Calculated properties

formula & space group & case & theory & min. optical phonon freq. at Γ (imag. as negative) [cm-1] \\
\hline
HSF & P212121 & - & PET-OMat-S+D3(BJ) (machine-learned potential) & 56.34 \\
Al4SiC4 & P63mc & +3% uniaxial strain along [1-100], other dimensions held & PBE0 & 84.34 \\
trigonal InGa$_3$Te$_3$Se & P3m1, #156 & -1.5% biaxial strain in the (0001) plane & r2SCAN+D3(BJ) & 16.41 \\
IrSb2 & Fm-3m & - & DFT (LDA) & 147.4 \\